Calculated properties

crystal; symmetry; case; theory; result
MnNiF4; Cmmm, No. 65; -; revPBE; largest spin moment on one atom 4.495 μB
ZrO2 (zirconium(IV) oxide); Pca2_1, No. 29; neutral oxygen monovacancy (4-fold site), 24-atom supercell, O-rich conditions; SevenNet-l3i5 (machine-learned potential); formation energy 6.1 eV